First-principles data

DFT (PBEsol) run on MgCdSeTe in No. 156 finished: lowest optical phonon frequency at Γ (imaginary shown as negative) = 35.08 1/cm
PET-OMat-S (machine-learned potential) run on CuZrWO6 in No. 102 finished: lowest optical phonon frequency at Γ (imaginary shown as negative) = -161.6 1/cm
DFT (PBEsol) run on Ba2ZrSnO6 in No. 123 finished: lowest optical phonon frequency at Γ (imaginary shown as negative) = 83.27 1/cm, average electronic part of the relative permittivity = 4.769, polarization-averaged long-wavelength refractive index = 2.184, birefringence (ne − no) = 0.005
PET-OMat-S (machine-learned potential) run on TiSi in Cmmm, at 2.5 GPa finished: lowest optical phonon frequency at Γ (imaginary shown as negative) = 159.3 1/cm
MACE-MPA-0+D3(BJ) (machine-learned potential) run on InGaTe2 in P-6m2 finished: lowest optical phonon frequency at Γ (imaginary shown as negative) = 18.28 1/cm
DFT-LDA run on W3MoO12 in No. 123 finished: lowest optical phonon frequency at Γ (imaginary shown as negative) = -385.2 1/cm
DFT (PBEsol) run on ilmenite-type zinc metatitanate in No. 148 finished: lowest optical phonon frequency at Γ (imaginary shown as negative) = 138.4 1/cm, average electronic part of the relative permittivity = 5.901, polarization-averaged long-wavelength refractive index = 2.429, birefringence (ne − no) = -0.240
DFT (PBEsol) run on BaPtSi3 in No. 107, uniaxial strain ε = -1.5% along [001] finished: lowest optical phonon frequency at Γ (imaginary shown as negative) = 118.1 1/cm
DFT (PBE) run on Li2RhGa in No. 216, at the lattice parameters of Li2AuGa finished: lowest optical phonon frequency at Γ (imaginary shown as negative) = 121.6 1/cm
DFT (PBEsol) run on ε-TiH2 in I4/mmm, -1% biaxial strain in the (110) plane finished: lowest optical phonon frequency at Γ (imaginary shown as negative) = 1146 1/cm
PET-MAD-S 1.6+D3(BJ) (machine-learned potential) run on cesium hexaiodostannate(IV) double perovskite, under biaxial strain of -3% in the (001) plane, other dimensions fixed finished: lowest optical phonon frequency at Γ (imaginary shown as negative) = 16.43 1/cm
MACE-MPA-0+D3(BJ) (machine-learned potential) run on CaTaNbO6 in No. 216 finished: lowest optical phonon frequency at Γ (imaginary shown as negative) = -179.4 1/cm
optB86b-vdW run on CdI2-type hafnium(IV) selenide, (0001) in-plane biaxial strain of -1.5% finished: lowest optical phonon frequency at Γ (imaginary shown as negative) = 92.42 1/cm
Stillinger-Weber (force field) run on Hg6SSe2Te3 in No. 156 finished: lowest optical phonon frequency at Γ (imaginary shown as negative) = 20.05 1/cm
rev-vdW-DF2 run on SnMoS2Se2 in P-6m2 finished: lowest optical phonon frequency at Γ (imaginary shown as negative) = -26.42 1/cm
SevenNet-l3i5 (machine-learned potential) run on TiRuO3 in No. 161 (remark: doubtful: it relaxed to a cell whose proportions differ from the given one's by over 8%) finished: lowest optical phonon frequency at Γ (imaginary shown as negative) = -40.45 1/cm
DFT (PBEsol) run on KLiSe in No. 129, uniaxial strain ε = +1.6% along [100] finished: lowest optical phonon frequency at Γ (imaginary shown as negative) = 90.48 1/cm, average electronic part of the relative permittivity = 4.119, polarization-averaged long-wavelength refractive index = 2.030
MACE-MPA-0 (machine-learned potential) run on Ga4AsN3 in No. 215 finished: lowest optical phonon frequency at Γ (imaginary shown as negative) = 95.91 1/cm
MACE-MPA-0 (machine-learned potential) run on YSc2In2N5 in No. 166 finished: lowest optical phonon frequency at Γ (imaginary shown as negative) = 66.11 1/cm
SevenNet-l3i5 (machine-learned potential) run on tetragonal barium titanium oxide in No. 99, uniaxial strain ε = -1% along [100] finished: lowest optical phonon frequency at Γ (imaginary shown as negative) = -165.2 1/cm
r2SCAN meta-GGA run on TiTaRu2 in P4/mmm finished: lowest optical phonon frequency at Γ (imaginary shown as negative) = 126.2 1/cm
DFT (PBE) run on antifluorite dilithium telluride finished: lowest optical phonon frequency at Γ (imaginary shown as negative) = 246.6 1/cm
PET-OMAD-S (machine-learned potential) run on TaW3 in No. 65 finished: lowest optical phonon frequency at Γ (imaginary shown as negative) = 87.47 1/cm
SevenNet-0 (machine-learned potential) run on ZrNbSi4 in No. 13 finished: lowest optical phonon frequency at Γ (imaginary shown as negative) = 83.13 1/cm